DFT results

formula & space group & theory & mean density of states in a window of roughly ±0.4 eV centred on EF [states/eV per atom] & Hill shear modulus [GPa] & Hill-averaged Young's modulus [GPa] & c11 [GPa] & c12 [GPa] & c13 [GPa] & measured \\
\hline
hcp Ir & P63/mmc, No. 194 & DFT-r2SCAN & 1.189 & 152.4 & 402.7 & 640.8 & 222.7 & 255.9 & Ir (fcc, Fm-3m): shear modulus 209 GPa, Young's modulus 515 GPa \\